ZrAgAl (I4mm, #107) by PET-OMAD-S (machine-learned potential) → Hill-averaged shear modulus G_H 46.99 GPa, Hill-averaged Young's modulus 122.9 GPa, elastic stiffness constant C11 146.1 GPa, elastic stiffness constant C12 79.55 GPa, elastic stiffness constant C13 91.45 GPa, elastic stiffness constant C33 145.0 GPa
TiSn4S2Se8 (P3m1), neutral Se-on-S antisite (site 1 of 2), 60-atom cell, from the pure elements by SevenNet-0+D3(BJ) (machine-learned potential) → formation enthalpy 0.2 eV
LaFeCoB2 (100) surface (I-4m2, #119), thickness t = 7.3 Å by r²SCAN → γ_surf 2.4 J m⁻²
NiAgAl2 (110) surface (P4/mmm, #123), thickness t = 10.2 Å by r²SCAN → γ_surf 1.3 J m⁻²